compound & space group & system & theory & remark & result & expt. \\
\hline
PdNi₃Ag₂Sn₂ & Pm & - & revPBE & - & DOS within ~0.2 eV of EF 0.628 states/eV per atom & - \\
TaAl₂ & P6₂22 & at 4 GPa & DFT (PBEsol) & - & DOS within ~0.2 eV of EF 0.679 states/eV per atom & - \\
MnRuPtGa & F4̄3m & - & DFT (PBEsol) & - & DOS within ~0.2 eV of EF 0.613 states/eV per atom; average band velocity magnitude at EF 1.999 10⁵ m/s; spin polarization near EF 90.87 %; largest on-site spin moment 3.343 μB & - \\
Cu₂TlS₂ & I4/mmm & - & DFT (PBE) & - & DOS within ~0.2 eV of EF 0.611 states/eV per atom; directionally averaged bare plasma frequency 2.789 eV; intraband plasma energy for polarisation parallel to the basal plane 3.173 eV; Drude ħω_p (c-axis component) 1.792 eV; mean ρ0 × λ over crystal directions 21.52 10⁻¹⁶ Ω m²; in-plane ρλ product 16.59 10⁻¹⁶ Ω m² & - \\
SnPtTe₄ & P2/m & - & rev-vdW-DF2 & - & DOS within ~0.2 eV of EF 0.360 states/eV per atom & - \\
Ca₃Zr₃Sn₂C₂ & P4̄m2 & -1% biaxial strain in the (100) plane & DFT (PBEsol) & - & DOS within ~0.2 eV of EF 0.488 states/eV per atom; ΔE vs. the undeformed cell 2.951 meV per atom; average in-plane stress (tensile positive) -2.261 GPa & - \\
Au3CuSn4 & P2/m & -2.4% biaxial strain in the (010) plane & PBE+D3 & - & DOS within ~0.2 eV of EF 0.330 states/eV per atom & - \\
AuAlO₂ & P3m1 & - & DFT (r2SCAN) & doubtful & DOS within ~0.2 eV of EF 0.470 states/eV per atom & - \\
HfRuN₂ & P6̄m2 & on the lattice of HfZrN2 & DFT (PBE) & - & DOS within ~0.2 eV of EF 0.905 states/eV per atom & - \\
dyscrasite (Ag₃Sb) & Pmm2 & - & DFT (r2SCAN) & - & DOS within ~0.2 eV of EF 0.274 states/eV per atom; average band velocity magnitude at EF 9.541 10⁵ m/s & - \\
Ru₂Ga & P6₃/mmc & - & DFT-LDA & - & DOS within ~0.2 eV of EF 1.357 states/eV per atom; spin polarization near EF -2.18 %; largest on-site spin moment 0.652 μB & - \\
Ti6IrAu & Pm-3 & -1.5% uniaxial strain along [001] & DFT (PBEsol) & - & DOS within ~0.2 eV of EF 1.212 states/eV per atom; ΔE vs. the undeformed cell 2.335 meV per atom; σ (uniaxial, tension positive) -2.768 GPa & - \\
bcc Fe & Im-3m & - & DFT (PBEsol) & - & DOS within ~0.2 eV of EF 0.918 states/eV per atom; average band velocity magnitude at EF 4.103 10⁵ m/s; spin polarization near EF 47.83 %; largest on-site spin moment 2.185 μB & ordered moment = 2.2 μB (bcc, for Fe, 0 K, neutron diffraction) \\
InGaCuO₄ & R3m & -1.5% uniaxial strain along [11-20] & DFT (PBE) & - & DOS within ~0.2 eV of EF 0.318 states/eV per atom; spin polarization near EF -86.90 %; largest on-site spin moment 0.617 μB; ΔE vs. the undeformed cell 0.938 meV per atom; σ (uniaxial, tension positive) -1.544 GPa & - \\
FeCoPd & I4mm & - & LAK & - & DOS within ~0.2 eV of EF 0.570 states/eV per atom; average band velocity magnitude at EF 4.129 10⁵ m/s; spin polarization near EF -62.19 %; largest on-site spin moment 3.165 μB & - \\
ZrTiSi2 & Cmmm & on the lattice of NbTiSi2 & DFT (PBE) & - & DOS within ~0.2 eV of EF 0.573 states/eV per atom & - \\
PbSi₂Ge₃ & P3m1 & - & LAK & - & DOS within ~0.2 eV of EF 0.097 states/eV per atom & - \\
SnV4Ge5 & I-4 & on the lattice of SnSi4Ge5 & AM05 & - & DOS within ~0.2 eV of EF 0.718 states/eV per atom & - \\
CuMnO2 & C2/m & -0.75% uniaxial strain along [010] & DFT (PBEsol) & doubtful & DOS within ~0.2 eV of EF 0.099 states/eV per atom; spin polarization near EF 29.66 %; σ (uniaxial, tension positive) -1.657 GPa & - \\
ThPb₃ & Pm3̄m & - & DFT (r2SCAN) & doubtful & DOS within ~0.2 eV of EF 0.790 states/eV per atom; average band velocity magnitude at EF 5.767 10⁵ m/s & - \\
PbGeS₂Se₂ & - & 2D sheet & DFT-LDA & - & DOS within ~0.2 eV of EF 0.258 states/eV per atom & - \\
silver aluminum ditelluride (AgAlTe₂) & P3̄m1 & +3% biaxial strain in the (0001) plane, other dimensions held & DFT (PBE) & doubtful & DOS within ~0.2 eV of EF 0.158 states/eV per atom & - \\
ordered Zr₀.₅Ti₀.₅Pb & Pmma & +2% uniaxial strain along [100] & revPBE+SOC & - & DOS within ~0.2 eV of EF 0.523 states/eV per atom & - \\
lithium osmate (LiOsO₃) & R3̄c & +1.5% biaxial strain in the (10-10) plane & DFT (PBEsol) & - & DOS within ~0.2 eV of EF 0.563 states/eV per atom; ΔE vs. the undeformed cell 3.821 meV per atom; average in-plane stress (tensile positive) 4.179 GPa & - \\